Calculated properties

TiSnSe2S2 (space group Cm) (1/1 SL) was studied in r²SCAN+D3(BJ), where its mean bond length at the Se site for 3-fold coordination equals 2.638 Å and its mean bond length at the S site for 3-fold coordination equals 2.510 Å.